Calculated properties

formula	symmetry	system	theory	remark	result
orthorhombic La3Ni2Sn7	Cmmm, No. 65	ε = -2.4% along [010], all other strain components zero	PBEsol	doubtful	strain energy per atom 6.762 meV/atom
orthorhombic Ca3SiO	Imma, No. 74	-0.5% axial strain in the [010] direction	SOGGA	-	strain energy per atom 0.230 meV/atom; axial stress under uniaxial loading (tensile positive) -0.629 GPa
orthorhombic LuScMn4C4	F222, No. 22	under biaxial strain of +3.6% in the (001) plane	PET-MAD-S 1.6 (machine-learned potential)	-	strain energy per atom 27.37 meV/atom; mean biaxial stress (tension positive) 11.44 GPa
rhombohedral Bi3SbSeTe5	R3m, No. 160	under biaxial strain of +3% in the (0001) plane	rev-vdW-DF2	-	strain energy per atom 11.14 meV/atom; mean biaxial stress (tension positive) 1.740 GPa